Simulation summary

According to HSE06, hydrogen interstitial (H_i) in a-In-Ga-Zn-O with In:Ga:Zn = 5:1:3 (sample size 24 (sites that can act as electron traps), Fermi level at EC) (remark: a learned potential made the glass) has a share of sites whose stable charge is +1 of 100 %.

According to PBEsol, W_Al at the Σ3 (112)[1-10] STGB in CsCl-type IrAl (solute concentration at the boundary of 1 atom/0.88 nm²) (remark: not checked against measurements) has a Rice-Wang change in the work of separation per solute atom (negative if embrittling) (solute at its most stable site on either fracture surface) of -1.06 eV.

According to LAK ΔSCF on r2SCAN geometries, an O atom (neighbours In at 2.08 Å (which has 4 O), In at 2.10 Å (6 O), In at 2.12 Å (6 O); 3.67 Å from the defect) at interstitial H (charge -1; as H on metal; nearest metals In at 1.8 Å, Zn at 1.8 Å, In at 3.0 Å, Zn at 3.1 Å and Zn at 3.2 Å) in amorphous In-Ga-Zn-O (In:Ga:Zn = 2:1:2) (remark: not checked against measurements; a learned potential made the glass; usually not the lowest form at this charge; without the cell's charged background, about 0.2 eV higher per unit of positive charge) has a core-level O 1s binding-energy shift (relative to its element's mean in the defect-free film) of -0.56 eV.

At the scalar-relativistic Hartree-Fock level, a neutral Ne atom interacting with a neutral Rh atom in vacuum (lowest potential curve found, separated-atom asymptote set to zero) (remark: not checked against measurements) shows an interaction energy (0.2 Å apart) of 8441.7 eV, an interaction energy (0.25 Å apart) of 5208.2 eV, an interaction energy (0.3 Å apart) of 3391.8 eV, an interaction energy (0.35 Å apart) of 2327.5 eV, an interaction energy (0.4 Å apart) of 1667.5 eV and an interaction energy (0.45 Å apart) of 1221.7 eV.